Q: What does PET-OMat-S (machine-learned potential) give for a neutral vacant aluminum site (Va_{Al}) (next to 5 Cu and 3 Ru) in Al3Cu8Ru [#156] (48-atom cell, chemical potentials of the pure elements)?
A: The formation energy is 2.2 eV.

Q: What does DFT-PBEsol give for neutral sodium on the lutetium site (Na_{Lu}) in LuCaNaH6 [#174] (54-atom cell, chemical potentials of the pure elements)?
A: The formation energy is 6.6 eV.

Task: estimate the PET-OMat-S (machine-learned potential) result for a neutral vacant silver site (Va_{Ag}) in Ag4Br3I [#121] (32-atom cell, chemical potentials of the pure elements).
Answer: formation energy 0.3 eV

Q: What does PET-OMAD-S (machine-learned potential) give for neutral mercury on the silicon site (Hg_{Si}) in HgCu2SiSe2Te2 [#42] (32-atom cell, chemical potentials of the pure elements)?
A: The formation energy is 0.8 eV.

Task: estimate the DFT-PBEsol result for a neutral S-on-As antisite (site 1 of 2) in Y8SiAs4S3 [R-3m] (32-atom cell, from the pure elements).
Answer: formation energy -1.1 eV

Q: What does MS1 give for neutral hafnium on the zirconium site (Hf_{Zr}) in V2Zr2HfN5 [#166] (40-atom cell, chemical potentials of the pure elements) (remark: doubtful: it includes the strain energy of another functional's geometry)?
A: The formation energy is -2.5 eV.

Q: What does DFT (LDA) give for neutral oxygen at an interstitial site (O_{i}) in AlIn4AgSe8 [#111] (28-atom cell, chemical potentials of the pure elements) (remark: doubtful: it includes the strain energy of another functional's geometry)?
A: The formation energy is -1.7 eV.

Q: What does MACE-MPA-0 (machine-learned potential) give for a neutral vacant tin site (Va_{Sn}) (next to 6 Te) in Sn2AsTe [#164] (36-atom cell, chemical potentials of the pure elements)?
A: The formation energy is 0.6 eV.

Task: estimate the DFT-r2SCAN result for a neutral vacant potassium site (Va_{K}) in AuAgK4P2 [#12] (32-atom cell, chemical potentials of the pure elements).
Answer: formation energy 1.5 eV

Q: What does MACE-MPA-0 (machine-learned potential) give for a neutral vacant boron site (Va_{B}) in PuB2C [#166] (24-atom cell, chemical potentials of the pure elements)?
A: The formation energy is 2.6 eV.

Task: estimate the BEEF-vdW result for a neutral vacant molybdenum site (Va_{Mo}) (next to 4 Al, 2 Cu and 8 Mo) in Al2CuMo5 [#115] (32-atom cell, chemical potentials of the pure elements) (remark: doubtful: it includes the strain energy of another functional's geometry).
Answer: formation energy 1.9 eV

Task: estimate the optB88-vdW result for a neutral Sc vacancy in Sc6Al2N [Fm-3m] (36-atom cell, from the pure elements) (remark: doubtful: it includes the strain energy of another functional's geometry).
Answer: formation energy 1.9 eV